Simulation summary

HSE06 on r2SCAN+rVV10 geometries run on polar orthorhombic (Pca21) HfO2 with Pr on 6.25% of the cation sites and compensating vacancies on 1.56% of the O sites, zero stress, single Hf30Pr2O63 SQS, homogeneous polarization switching via the tetragonal phase (remark: the tetragonal structure is distorted; 4f levels left out) finished: theoretical band-gap energy (at the transition state) = 5.88 eV
r2SCAN run on antipolar orthorhombic (Pbca) ZrO2 with Y on 12.5% of the cation sites and compensating vacancies on 3.12% of the O sites, clamped to the polar phase's (001) plane at -2% biaxial strain, in its own lowest orientation, one quasi-random Zr28Y4O62 cell (remark: not checked against measurements) finished: theoretical band-gap energy (counting any defect levels) = 4.20 eV
r2SCAN+rVV10 run on magnesium and titanium co-doped GaN, hexagonal BN-like polymorph with planarity enforced, 8.33% and 8.33% of cation sites respectively, ε_xx = ε_yy = -2% referred to the wurtzite phase's (0001) plane, one SQS realization, Ga40Mg4Ti4N48 (remark: the same calculation in HSE06 missed its lab check) finished: theoretical band-gap energy (counting any defect levels) = 2.26 eV
optB86b-vdW run on bilayer of MoSiGeN4 (N-Si-N-Mo-N-Ge-N from the bottom) in AbBcBbA CbBaBbC stacking, anion positions in capital letters, lowest atomic plane first (remark: not checked against measurements) finished: theoretical band-gap energy = 0.86 eV
LDA run on Janus monolayer of TaOFCl (NbOI2-type) with F facing up and Cl facing down, optimized after seeding polar displacements (remark: not checked against measurements; it has no polar well) finished: theoretical band-gap energy = 0.38 eV
HSE06 run on ZrO2:(Ba,W) in the polar Pca2₁ phase, on 3.12% and 3.12% of cation sites respectively, cell and ions relaxed to zero stress, single Zr30BaWO64 SQS cell (remark: not checked against measurements) finished: theoretical band-gap energy (counting any defect levels) = 4.15 eV
HSE06 on r2SCAN+rVV10 geometries run on an NbOI2-type monolayer of TaOClBr (Cl above, Br below), relaxed from a polar start (remark: not checked against measurements; it has no polar well) finished: theoretical band-gap energy = 1.88 eV
LDA run on single HfOI2 sheet adopting the NbOI2 crystal structure, optimized after seeding polar displacements (remark: not checked against measurements; it has no polar well) finished: theoretical band-gap energy = 1.00 eV
HSE06 on r2SCAN+rVV10 geometries run on B3-type AlN with cation-site occupancies of 8.33% Sr and 8.33% Si, cell and ions relaxed to zero stress, single Al40Sr4Si4N48 SQS cell (remark: this method missed its lab check) finished: theoretical band-gap energy (counting any defect levels) = 3.33 eV
HSE06 on r2SCAN+rVV10 geometries run on polar orthorhombic HfO2 (space group 29) with a cation-site Ti fraction of 12.5%, (001) film, -2% biaxial strain, one Hf28Ti4O64 SQS, lowest-barrier unconstrained switching path found, 32 f.u. finished: theoretical band-gap energy (at the transition state) = 4.66 eV
HSE06 on r2SCAN+rVV10 geometries run on layered hexagonal (held flat) AlN with Ca on 16.7% of the cation sites and Ti on 16.7% of the cation sites, clamped to the wurtzite phase's (0001) plane at 0% biaxial strain, one quasi-random Al32Ca8Ti8N48 cell (remark: this method missed its lab check) finished: theoretical band-gap energy (counting any defect levels) = 1.55 eV
r2SCAN run on antipolar orthorhombic Pbca Hf0.5Zr0.5O2 with cation fractions of 6.25% aluminum and 6.25% tantalum, epitaxial constraint: polar phase (001), biaxial strain -2%, orientation of lowest energy for this phase, 1 SQS, Hf14Zr14Al2Ta2O64 (remark: not checked against measurements) finished: theoretical band-gap energy (counting any defect levels) = 4.05 eV
HSE06 on r2SCAN+rVV10 geometries run on monoclinic P21/c ZrO2 co-doped with La (12.5%) and W (6.25%) on the cation sublattice, cell and ions relaxed to zero stress, single Zr26La4W2O64 SQS cell (remark: not checked against measurements; the monoclinic phase is strongly distorted) finished: theoretical band-gap energy (counting any defect levels) = 4.22 eV
HSE06 on r2SCAN+rVV10 geometries run on polar orthorhombic (Pca21) Hf0.5Zr0.5O2 with Mg on 6.25% of the cation sites and compensating vacancies on 3.12% of the O sites, (111) thin film, in-plane biaxial strain -2%, one Hf15Zr15Mg2O62 quasirandom supercell, homogeneous ferroelectric switching along the Pbcm path in which O²⁻ penetrates the cation planes finished: theoretical band-gap energy (at the transition state) = 4.98 eV
HSE06 on r2SCAN+rVV10 geometries run on gallium and vanadium co-doped o-HfO2 (Pbcn), dopant contents 9.38% Ga and 9.38% V of cation sites, cell and ions relaxed to zero stress, single Hf26Ga3V3O64 SQS cell (remark: not checked against measurements) finished: theoretical band-gap energy (counting any defect levels) = 3.56 eV
HSE06 on r2SCAN+rVV10 geometries run on rocksalt-structured AlN with 25% of its cation sites taken by Mg and 8.33% by W, cell and ions relaxed to zero stress, single Al32Mg12W4N48 SQS cell (remark: this method missed its lab check) finished: theoretical band-gap energy (counting any defect levels) = 1.84 eV